Computed values

Q: What does GGA-PBEsol give for Pb2ZnSn3S6 (C2/m)?
A: The density ρ is 6.106 g/cm3, the mean distance to the closest neighbouring atom is 2.621 Å, the unit-cell edge length a is 17.83 Å, the unit-cell parameter b is 4.069 Å, the c is 8.132 Å and the ∠(a, c) of the conventional cell is 108.6 °.